Computed values

Y at the Σ9 (221)[1-10] symmetric tilt grain boundary in bcc Mo, one solute atom per 0.89 nm² | r2SCAN meta-GGA (remark: only its sign was checked against measurements) | change in ideal work of separation per segregant atom, Rice-Wang thermodynamic model, segregant remaining at its as-fractured site (negative if embrittling): -0.37 eV | change in ideal work of separation per area, solute remaining where cleavage leaves it: -0.07 J m-2
scandium at the coincidence-lattice interface of molybdenum (110) with the nitrogen-terminated (111) face of TiN, one solute atom per 0.98 nm², matched at 14:13 surface cells, rotated by 0.8°, TiN strained by 0.2% and -2.7% | RPBE (remark: the same calculation in r2SCAN missed its lab check; an idealized interface, with no sites tried inside the TiN; the fracture surfaces are metastable) | Rice-Wang embrittlement energy per solute atom, signed negative for embrittlers and positive for cohesion enhancers, solute ending up on the Mo fracture surface: 0.38 eV
interfacial Br in the Cu(111)/bcc-Ta(110) coincidence-lattice supercell, one solute atom per 0.78 nm², matched at 14:10 surface cells, rotated by 10.2°, Ta strained by 3.1% and -2.7% | RPBE (remark: the same calculation in r2SCAN missed its lab check; an idealized interface, with no sites tried inside the Ta; the conductor would break within itself first) | Rice-Wang embrittlement energy per solute atom, signed negative for embrittlers and positive for cohesion enhancers, solute ending up on the Cu fracture surface: -2.92 eV
Al substituting for Ti at the coincidence interface of C54 TiSi2(001) with Si-terminated 3C-SiC(111), one solute atom per 0.59 nm², matched at 3:7 surface cells, rotated by 10.7°, SiC strained by 1.6% and 1%, with a the shortest axis and c the longest | r2SCAN meta-GGA (remark: this method missed its lab check; an idealized interface, with no sites tried inside the SiC; includes a transfer of charge that parted faces wouldn't have) | Rice-Wang change in work of separation per solute atom, solute on the SiC fracture surface (negative if embrittling): -1.33 eV | change in work of separation per unit area, solute on the SiC fracture surface: -0.36 J m-2